DFT results

1. diamond cubic Si (Fd-3m), As on Si's site next to Zn on Si's site, charge +1, spin 1, about C3v symmetry, nucleus: Si with 4 Si at 2.36 to 2.37 Å, 5.94 Å from the atom with the most spin, mean of 6 alike: r2SCAN on HSE06 geometries (remark: the ground state is unsure; probably depends on the cell's size; the isotropic part lacks core polarization) isotropic ²⁹Si hyperfine coupling a -5.36 MHz, axial ²⁹Si hyperfine coupling b (A∥ = a + 2b) -2.06 MHz
2. process H2O + Si(SiH3)(OSiH3)3 → SiH3(OH) + Si(OH)(SiH3)(OSiH3)2 in the aqueous phase, 1 M in pure H2O, no dissociation, no explicit solvent waters: LC-ωPBE-D3(BJ)/SMD//B3LYP-D4 (remark: checked against only a few measurements) Gibbs energy of reaction at 25 °C 11.7 kJ/mol
3. amorphous SiC:H with a hydrogen content of 42 at.% (simulation cell Si40C44H60), reaction Si-H + HCl → Si-Cl + H2 of one molecule with one Si-H bond, at one 1.49 Å bond picked for a low transition state and for a low product, with the attacked Si bonded to 1 H and 3 C, and the leaving H to 1 Si: r2SCAN+rVV10 (remark: this method missed its lab check on reaction energies; the glass is a bond-switching model) free energy of reaction (each gas at 1 bar, with the by-product removed to the gas, 25 °C) -1.09 eV, free energy of reaction (each gas at 1 bar, with the by-product removed to the gas, 400 °C) -1.01 eV, free energy of reaction (each gas at 1 bar, with the by-product removed to the gas, 900 °C) -0.93 eV
4. the reaction SiBr2Cl* → SiBr2* + Cl* on Si-terminated TaSi2(10-12): optB88-vdW//rev-vdW-DF2 (remark: not checked against measurements) reaction energy (each species adsorbed separately) -0.20 eV
5. bond cleavage in MoNF* yielding MoN* and F* on the Mo/N-terminated (001) facet of β-phase Mo2N: r2SCAN+rVV10//rev-vdW-DF2 (remark: this method puts whole depositions too far uphill) reaction energy (each species adsorbed separately) 0.76 eV
6. wurtzite GaN co-doped with Zn (25% of cation sites) and Si (25% of cation sites), fully relaxed, single Ga24Zn12Si12N48 SQS: LDA (remark: the same calculation in r2SCAN+rVV10 missed its lab check) optical permittivity perpendicular to c 5.57, optical permittivity along c 5.75
7. aqueous-phase H2O2 oxidation of the Si(SiH3)(OH)2-SiH3 cluster model of Si at its Si-Si bond, 3 additional explicit water molecules, 1 M etchant, stepwise oxidation: ωB97M-V/C-PCM//B3LYP-D4 (remark: this method missed its lab check; the change with temperature is unreliable) log10 of the Eyring rate per bond in s⁻¹ (80 °C, 1 mol/L of etchant) -1.9
8. CH3-functionalized α-cristobalite SiO2(101) with 4.9 Si–CH3 sites/nm², O atom (in C5H8O2; bonded to C, and to Si of the surface; accepting an H bond from O) of reacted acetylacetone (enol) (turned into C6H11O2 (with CH3 from the slab, on Si)), at a coverage of 0.61/nm²: HSE06 ΔSCF on r2SCAN+rVV10 geometries (remark: not checked against measurements; other products may be lower) core-level O 1s binding-energy shift (relative to O bonded to C in gaseous Hacac) -0.41 eV